Computed values

At the hybrid DFT (HSE06) level, a (100)-oriented CuIr2O6 surface [P4_2/mnm] (t_film = 4.5 Å) (remark: doubtful: it includes the strain energy of another functional's geometry) shows a surface energy of 1.4 J/m2.